Calculated properties

Crystal & Symmetry & Functional & Volume per atom [Å³ per atom] \\
\hline
Au$_{5}$Cu & No. 123 & r²SCAN & 16.5 \\
Ag$_{2}$PbI$_{4}$ & No. 12 & r²SCAN & 39.1 \\
Ag$_{2}$Zn$_{3}$Al & No. 166 & r²SCAN & 15.4 \\
Zr$_{4}$C$_{3}$N & No. 123 & PET-MAD-S 1.6 (machine-learned potential) & 12.9 \\